First-principles data

[a learned potential, Reuss's bound at 300 K, on a structure that the potential relaxed and DFT didn't] ZnB4O7 (Cmcm, No. 63): Reuss bulk modulus at 300 K by a learned potential = 234.1 GPa
[a learned potential, Reuss's bound at 300 K, on a structure that the potential relaxed and DFT didn't] Hf3ZrN4 (Pm-3m): Reuss bulk modulus at 300 K by a learned potential = 275.1 GPa
[a learned potential, Reuss's bound at 300 K, on a structure that the potential relaxed and DFT didn't] normal spinel MgAl2O4: Reuss bulk modulus at 300 K by a learned potential = 199.1 GPa [expt.: bulk modulus 197.9 GPa (spinel, 298 K, adiabatic, from single-crystal constants)]
[a learned potential, Reuss's bound at 300 K, on a structure that the potential relaxed and DFT didn't] TaMoB2 (Amm2, No. 38): Reuss bulk modulus at 300 K by a learned potential = 299.0 GPa
[a learned potential, Reuss's bound at 300 K, on a structure that the potential relaxed and DFT didn't] HfTa3C4 (Pm-3m, No. 221): Reuss bulk modulus at 300 K by a learned potential = 308.8 GPa
[a learned potential, Reuss's bound at 300 K, on a structure that the potential relaxed and DFT didn't] ScZr5N6 (C2/m, No. 12): Reuss bulk modulus at 300 K by a learned potential = 256.9 GPa
[a learned potential, Reuss's bound at 300 K, on a structure that the potential relaxed and DFT didn't] Mg3Ga2Se6 (R3, No. 146): Reuss bulk modulus at 300 K by a learned potential = 37.1 GPa
[a learned potential, Reuss's bound at 300 K, on a structure that the potential relaxed and DFT didn't] YCo2Si2 (I4/mmm, No. 139): Reuss bulk modulus at 300 K by a learned potential = 146.2 GPa